First-principles data

formula, symmetry, case, functional, remark, result
Ga₂NiLa, #65, "geometry optimized at the r²SCAN level, axis convention a < c < b", LAK, -, "ρλ along the a axis at constant λ 11.2 ×10⁻¹⁶ Ω m²; resistivity–mean free path product for transport along b, constant-λ approximation 54.2 ×10⁻¹⁶ Ω m²; ρ₀λ product along c (constant mean free path approximation) 9.39 ×10⁻¹⁶ Ω m²; resistivity times electron mean free path (same λ for all states, from the directional mean of the conductivity) 14.0 ×10⁻¹⁶ Ω m²"
a-GaZnO (Ga:Zn = 2:1), -, "O atom (bonded to 1 Ga and 2 Zn at 1.79 to 1.89 Å), sample 1, generated by quenching, no defect introduced", HSE06 on r2SCAN geometries, such values missed their lab check; a learned potential made the glass, electric quadrupole coupling constant C_Q of the O-17 nucleus 5.20 MHz
abstraction SiHCl₃(g) + Cl(g) → SiCl₃(g) + HCl(g), -, -, r2SCAN-D4//ωB97X-D3(BJ), -, molar reaction enthalpy ΔrH at T = 298 K -63.2 kJ/mol
OH⁻ + Os(OH) fragmentation channel in DEA to gaseous Os(OH)₂, -, -, r2SCAN-D4//ωB97X-D3(BJ), not checked against measurements; a ground state's spin is unsure, minimum energy thermochemically required for the reaction at 0 K 2.75 eV
La-doped HfO₂/SiO₂ bilayer on the Si(001) substrate, -, O atom (bonded to 2 Si at 1.61 to 1.62 Å with an angle of 125°; 2.3 Å into the amorphous SiO2 from the SiO2/HfO2 interface nearest the channel's upper face) in a stack, PBEsol ΔSCF on HSE06 geometries, atoms' shifts narrowly missed their lab check; one small model of the interface, O 1s BE shift (vs. mean line inside the a-SiO₂ on top of the channel) -0.11 eV; initial-state O 1s CLS vs. the mean line inside a-SiO₂ on the upper channel face -0.13 eV; O 1s final-state shift vs. the mean peak position inside the a-SiO₂ on the channel's top face 0.02 eV
Si–N bond cleavage by aqueous NH₂O⁻ in the silicon nitride cluster model Si(OH)₃-N(SiH₃)₂, -, "with 3 extra explicit water molecules and 1 M etchant, via an associative route", LC-ωPBE-D3(BJ)/SMD//B3LYP-D4, this method missed its lab check, "complexation free energy at 25 °C (reactant complex minus separated reactants) -28.2 kJ/mol; relative Gibbs energy of TS1 (Si-O formation, 25 °C, separated reactants taken as zero) 19.0 kJ/mol; G(adduct intermediate) − G(separated reactants) at 25 °C -5.6 kJ/mol; ΔG‡(TS2) with respect to the separated reactants for Si–N bond scission at 25 °C 51.9 kJ/mol; ΔGPC relative to isolated reactants (T = 25 °C) -32.0 kJ/mol"
pristine cobalt (0001) substrate, -, "surface Co atom (bonded to 9 Co, and to Cl of the adsorbate; 0.1 Å above the adsorbate-free surface's top heavy atom; one of 3 alike) beside reacted HCl (split into Cl (on Co) and H (on Co)), θ = 1.19 nm⁻²", PBEsol ΔSCF on r2SCAN+rVV10 geometries, "its calibration, in a metal, may not carry over; other products may be lower; about the mean of a spin-split line", "Co 2p3/2 BE (vs. EF, one-point calibration to experiment) 778.15 eV"
GaAs, -, "arsenic vacancies, BTE-RTA, T = 300 K, q = +3, n_def = 1e20 cm⁻³, carrier-phonon scattering not included", HSE06 (partly with r2SCAN force constants) + T-matrix and Boltzmann transport, the same calculation in r2SCAN missed its lab check on dopants that give free carriers; the defect's scattering is probably a little low; a lower structure may have been missed; this charge state may not be the stable one, phonon frequency at 50% thermal conductivity accumulation 1.2 THz; phonon MFP Λ at κ_cum/κL = 50% 170 nm
Si₄O₅N₂ glass, -, "one NH3 molecule, at rest in the lowest-energy site of one cell, centered 2.17 Å from the nearest atom of the pristine glass, shortest contact N–Si 1.98 Å", r2SCAN+rVV10, a learned potential made the glass, "highest harmonic normal-mode frequency of the gas species with the glass network fixed 3480 1/cm; guest harm. vib. freq. (2nd highest, glass fixed) 3440 1/cm; rigid-host harmonic frequency ω of guest mode 3 (in descending order of frequency) 3350 1/cm; harmonic vibrational frequency of the guest's 4th highest mode with the glass atoms frozen 1630 1/cm; harmonic vibrational frequency of the guest's 5th highest mode with the glass atoms frozen 1610 1/cm; harmonic vibrational frequency of the guest's 6th highest mode with the glass atoms frozen 1350 1/cm"
low-density a-InGaZnO₄ (ρ = 5.24 g/cm³), -, "In atom (bonded to 5 O at 2.05 to 2.30 Å), sample 2, generated by quenching, no defect introduced", r2SCAN with semicore states, "such values missed their lab check, which had only other elements; a learned potential made the glass", ¹¹⁵In quadrupolar coupling constant C_Q 274 MHz
Si-O bond breaking by HF₂⁻(aq) in a cluster model of hydrogen silsesquioxane (SiH₂(OH)-OSiH₃), -, "with 3 extra explicit water molecules and 1 M etchant, via an associative route", PBE0-D3(BJ)/SMD//B3LYP-D4, this method missed its lab check; the change with temperature is unreliable, "log10 k (Eyring, per bond, k in s⁻¹, 80 °C, 1 M etchant) 4.7"
aqueous cleavage of the Si-Cl bond of Si(OSiH3)2(OH)-Cl (a cluster model of SiO2 with leftover Cl) by acid hydrolysis with H3O⁺, -, "with 3 extra explicit water molecules and 1 M etchant, via an associative route", ωB97M-V/C-PCM//B3LYP-D4, "this method missed its lab check; probably too high, as the hydronium must stay beside the bond", "maximum Gibbs energy rise from the reactants or any minimum to a later transition state at 25 °C 78.8 kJ/mol; log10 k (Eyring, per bond, k in s⁻¹, 25 °C, 1 M etchant) -1.0"
Ir(111) with adsorbed SiF, -, -, rev-vdW-DF2, this method missed its lab check, "ΔE_form with HF, SiH₄ and H₂ gases as the energy reference -3.32 eV"
Si, -, "O in an interstitial position next to a lattice vacancy (Oᵢ–v_Si), charge +1, spin 1/2, about C2v symmetry, nucleus: Si with 3 Si at 2.32 to 2.33 Å, with the most spin, mean of 2 alike", HSE, the isotropic part lacks core polarization, smallest-magnitude principal value of the ²⁹Si hyperfine tensor -34.4 MHz; ²⁹Si principal hyperfine coupling constant (intermediate in magnitude) -34.4 MHz; ²⁹Si A-tensor eigenvalue of greatest magnitude -140 MHz
3C-SiC, -, "H in an interstitial position next to a B substitutional on C (Hᵢ–B_C), global-minimum configuration found for each charge state", DD-r2SCAN, not checked against measurements, "lowest eigenvalue of the elastic dipole tensor in charge state +1, with the Fermi level at the VBM (positive for lattice expansion) 4.0 eV; P2 (principal elastic dipole components ordered P1 ≤ P2 ≤ P3, positive = expansive), q = +1, EF = E_VBM 8.5 eV; largest elastic dipole eigenvalue at charge +1, Fermi energy at the valence-band maximum (positive if the lattice expands) 14.4 eV"
"bare, unpassivated (1̄11) surface of the monoclinic polymorph of HfO₂", -, "surface Hf atom (bonded to 6 O, and to N of the adsorbate; 0.9 Å below the adsorbate-free surface's top heavy atom) beside reacted SiMe2(NMe2)2 (split into C4H12NSi (on Hf and O) and C2H6N (on Hf)), θ = 0.76 nm⁻²", r2SCAN on r2SCAN+rVV10 geometries, other products may be lower, "Bader charge on Hf in the ground state 2.64 e; net Bader charge of the core-ionized hafnium atom, core-hole charge included 2.75 e"
low quartz (SiO₂), -, "C in an interstitial position (Cᵢ), charge +1, spin 1/2, about C1 symmetry, nucleus: O with 2 Si at 1.58 to 1.63 Å, 3.57 Å from the atom with the most spin", r2SCAN on HSE06 geometries, "a lower, rearranged state exists; in a test radical the isotropic part was over 25% off the all-electron value", ¹⁷O Fermi contact term -9.59 MHz; uniaxial hyperfine constant b of the oxygen-17 nucleus (A∥ = a + 2b) -5.35 MHz
a-InGaZnO (In:Ga:Zn = 3:1:1), -, "O atom (bonded to 3 In; 3.06 Å from the defect) at an O vacancy (charge 0; the missing O was bonded to 4 In; nearest metals In at 1.9 Å, In at 2.0 Å, In at 2.6 Å, In at 2.6 Å and In at 3.6 Å)", HSE06 on r2SCAN geometries, such values missed their lab check; a learned potential made the glass, electric quadrupole coupling constant C_Q of the O-17 nucleus 5.47 MHz
gas-phase dissociative electron attachment e⁻ + GaMe2(PH3) → GaMe(PH3) + CH3⁻, -, -, B2GP-PLYP-D3(BJ)//ωB97X-D3(BJ), not checked against measurements, minimum energy thermochemically required for the reaction at 0 K 1.59 eV
bare TiN(100), -, "surface Ti atom (bonded to 5 N, and to N of the adsorbate; 0.1 Å below the adsorbate-free surface's top heavy atom) beside intact adsorbed NF3, coverage 0.86 per nm²", r2SCAN ΔSCF on r2SCAN+rVV10 geometries, "its lab check passed, but had no case like this; at best metastable, as a reacted form is lower", ΔBE(Ti 2p3/2) vs. the substrate peak -0.02 eV; initial-state component of the Ti 2p3/2 binding energy shift with respect to the substrate line 0.04 eV; screening component of the substrate-referenced titanium 2p3/2 binding-energy shift -0.06 eV
(100)-cut slab of B1-MgO (Fm-3m) with 8 cationic layers and vacuum on both sides, -, "under -2% biaxial strain, clean surfaces", one-shot HSE06 on r2SCAN+rVV10 orbitals and geometries, not checked against measurements; the k-mesh can miss a band edge, "EA (bulk band edge, mean of both faces) -0.68 eV"
monoclinic P21/c ZrO₂ doped with 18.8% Sn on the cation sites, -, "cell and ions relaxed to zero stress, single Zr₂₆Sn₆O₆₄ SQS cell", r2SCAN+rVV10, not checked against measurements, average high-frequency dielectric constant ε∞ 4.77
c-BAs, -, "F substitutional on As (F_As), defect charge +1, spin moment 1 μB, off-site F configuration, n_def = 1×10²⁰ cm⁻³, scattering by free carriers excluded", r2SCAN + T-matrix and Boltzmann transport, this method missed its lab check on dopants that give free carriers; leaves out scattering by the defect's spin or reorientation, "average phonon-defect relaxation rate 1/τ at 1.5 THz, mass mismatch only 0.12 ns⁻¹; average phonon-defect relaxation rate 1/τ at 2 THz, mass mismatch only 0.36 ns⁻¹; average phonon-defect relaxation rate 1/τ at 3 THz, mass mismatch only 1.8 ns⁻¹; average phonon-defect relaxation rate 1/τ at 4 THz, mass mismatch only 6.1 ns⁻¹; average phonon-defect relaxation rate 1/τ at 6 THz, mass mismatch only 36 ns⁻¹; average phonon-defect relaxation rate 1/τ at 8 THz, mass mismatch only 58 ns⁻¹"
clean Si0.25Ge0.75(001)-2×1, -, "band of the Si-H stretch of SiH bonded to two Ge and Si (one mode per cell) at the reacting site after the step SiH4(g) → SiH3* + H* (at the two atoms of one dimer (bare Si and bare Si)), cell covering 2.5 square nanometres", rev-vdW-DF2, not checked against measurements; the product may have lower forms, "infrared intensity I⊥ (per cell, field perpendicular to the surface plane) 13 km/mol"
the gas-phase dissociative electron attachment e⁻ + BMe2(OiPr) → BMe(OiPr) + CH3⁻, -, -, ωB97M-V//ωB97X-D3(BJ), not checked against measurements, minimum energy thermochemically required for the reaction at 0 K 4.37 eV
gas-phase dissociative electron attachment e⁻ + AlMePh → AlPh + CH3⁻, -, -, CCSD(T)//ωB97X-D3(BJ), not checked against measurements, minimum energy thermochemically required for the reaction at 0 K 1.79 eV
a-InGaZnO (In:Ga:Zn = 1:1:4), -, "O atom (neighbours Ga at 1.83 Å (which has 5 O), Zn at 1.95 Å (4 O), In at 2.06 Å (6 O)), quenched, defect-free, sample ID 3, 1 eV broadening applied, energy calibrant: measured ZnO peak", r2SCAN with a full core hole, such values missed their lab check; a learned potential made the glass, "X-ray absorption onset E_onset at the O K edge (0.25 Mb criterion) 532.16 eV; center of gravity of the O K-edge absorption from 528 to 548 eV 539.00 eV; X-ray absorption peak energy Ep (O K edge, 1st of 3 peaks) 534.0 eV; absorption peak position E_peak at the O K edge (peak 2 of 3) 539.9 eV; oxygen K-edge NEXAFS peak position (3rd peak out of 3) 545.5 eV"
the bcc W(110) / 12.3 H atoms per nm² / bcc W(110) junction, -, "listed from the bottom up, close-packed rows parallel", r²SCAN, this method missed its lab check; an idealized interface; a lower structure may exist, work of separation at the weakest cut 4.80 J m-2
β-Si₃N₄, #176, "H in an interstitial position next to a P substitutional on Si (Hᵢ–P_Si), global-minimum configuration found for each charge state", DD-r2SCAN, not checked against measurements, lowest principal elastic dipole moment at charge 0 (positive sign: defect expands the lattice) -6.6 eV; intermediate eigenvalue of the elastic dipole tensor in charge state 0 (positive for lattice expansion) 6.5 eV; largest eigenvalue of the defect force-dipole tensor at charge 0 (positive when the defect expands the lattice) 10.8 eV
reaction Ni(Me-amd)* → Ni* + Me-amd* on Si-terminated NiSi2(111), -, "Me-amd: N,N'-dimethylacetamidinate", optB88-vdW//rev-vdW-DF2, the same calculation in rev-vdW-DF2 missed its lab check; a much lower path may exist, activation energy (Ea) relative to the adsorbed reactant state 1.25 eV
"lanthanum-doped tetragonal ZrO₂ (P42/nmc) with a dopant cation fraction of 12.5%, compensating oxygen vacancies at a site fraction of 3.12% and the dopants filling neighboring cation planes one by one along the polar phase's c direction", -, "no applied stress or strain, modeled with a Zr₂₈La₄O₆₂ cell", r2SCAN+rVV10, "the tetragonal cell is distorted, and is tetragonal only on average", density (ρ) 6.103 g/cm³; effective polar vibrational mode frequency 247 1/cm
gaseous Mo(OOH)Cl4, -, -, ωB97X-D3(BJ), -, total dipole moment 1.86 D